[HSE06] InKP2Sn (R3m): calculated bandgap energy = 1.23 eV
[HSE06] MoN4WZn (R3m): calculated bandgap energy = 1.70 eV
[r²SCAN+rVV10] GaHgInTe4 (P2_12_12_1): calculated bandgap energy = 0.85 eV
[HSE06] ordered As2Te1.5S1.5 (P1): calculated bandgap energy = 1.07 eV